Ni5Zn (Pmmn); DFT-r2SCAN; calculated Eg 0.00 eV
Fe2Ni2Cu (C2/m); DFT-r2SCAN; shortest Fe–Ni bond length 2.45 Å; shortest Ni–Cu bond length 2.48 Å
Y5Sc4Pt4 (I4/m); DFT-r2SCAN; mean atoms-in-molecules (AIM) charge on Y 1.41 e; mean atoms-in-molecules (AIM) charge on Sc 1.24 e; mean atoms-in-molecules (AIM) charge on Pt -2.97 e
Y6IrSe5 (C2/m); DFT-r2SCAN; shortest Y–Ir bond length 2.71 Å; shortest Y–Se bond length 2.92 Å